Simulation summary

| crystal | system | method | shortest nonbonded distance from adsorbate Cl to surface Cl [Å] | largest change in Si-H bond length on adsorption [Å] | largest change in Si-Cl bond length on adsorption [Å] |
|---|---|---|---|---|---|
| SiH2Cl2 adsorbed on chlorinated α-Al2O3(0001), with 5.1 terminal Cl and 5.1 bridging OH per nm² | coverage 0.73 per nm², intact | r2SCAN+rVV10 | 3.61 | -0.001 | 0.000 |